First-principles data

SiO2 on Si(110), Si dangling bond (backed by three Si, a centre of the Pb family) near the interface, 0.7 Å into the Si from interface 2, total charge 0, reaction: Si• + H2O → Si-OH + H by RPBE + transition-state theory with a kT/h prefactor (remark: one path at one site in one model; the bonds that change differ from those named; the released atom ends up bonded, not free; the products have a lower arrangement; not checked against measurements) → log10 of the ZPE-corrected reverse rate constant in s⁻¹ at 125 °C 7.4, log10 of the ZPE-corrected reverse rate constant in s⁻¹ at 400 °C 9.9